SevenNet-0 (machine-learned potential) gives trigonal CoNiPt (P3m1, trigonal) a formation energy from the elements of 0.05 eV/atom.
r²SCAN gives monoclinic CdO7PbSi2 (C2, monoclinic) (remark: doubtful: it includes the strain energy of another functional's geometry) a formation energy from the elements of -2.19 eV/atom.
LAK predicts that orthorhombic Au3InNi3Sn (Pmm2, orthorhombic) (remark: doubtful: it includes the strain energy of another functional's geometry) has a formation energy from the elements of 0.27 eV/atom.
r²SCAN predicts that Nb2CGe MAX phase (P63/mmc) has a formation energy from the elements of -0.63 eV/atom.
GGA-PBE predicts that orthorhombic ordered In0.2Ga0.4Al0.4As (Imm2, orthorhombic) has a formation energy from the elements of -0.37 eV/atom.
GGA-PBE predicts that cubic H6LiPbTi (F-43m, cubic) has a formation energy from the elements of 0.12 eV/atom.
PET-OMat-S (machine-learned potential) gives HgCdS2 (P3m1) a formation energy from the elements of -0.38 eV/atom.
optB88-vdW gives Ti2TaRu3 (Cmmm) (remark: doubtful: it includes the strain energy of another functional's geometry) a formation energy from the elements of -0.63 eV/atom.
GGA-PBE gives tetragonal Ag2NaPS4 (P-42_1m, tetragonal) (remark: doubtful: it includes the strain energy of another functional's geometry) a formation energy from the elements of -0.36 eV/atom.
MACE-MPA-0 (machine-learned potential) gives orthorhombic Co5NiSi3 (Amm2, orthorhombic) a formation energy from the elements of -0.38 eV/atom.
GGA-PBE predicts that Pd3AgCuIn (P3m1) has a formation energy from the elements of -0.28 eV/atom.
GGA-PBE predicts that trigonal lanthanum scandium oxide (P3m1, trigonal) has a formation energy from the elements of -3.35 eV/atom.
r²SCAN gives monoclinic ordered Sn0.5Si0.5HfO4 (Pm, monoclinic) a formation energy from the elements of -3.04 eV/atom.
LDA predicts that Sc2AgGeN4 (P-6m2) (remark: doubtful: it includes the strain energy of another functional's geometry) has a formation energy from the elements of -0.81 eV/atom.
LDA predicts that hexagonal As2BiCd3P (P-6m2, hexagonal) has a formation energy from the elements of 0.17 eV/atom.
When CuO (monoclinic, C2/c) is measured, the formation enthalpy is -157.3 kJ/mol. LDA predicts that tetragonal copper monoxide (P4/nmm, tetragonal) has a formation energy from the elements of -0.56 eV/atom.